Calculated properties

## YSiO (R-3m)
DFT-HSE06 results
theoretical E_g: 1.15 eV

## SrMgPtGa2(100) surface (Imm2), 6.5 Å thick film
rev-vdW-DF2 results
theoretical E_g: 0.00 eV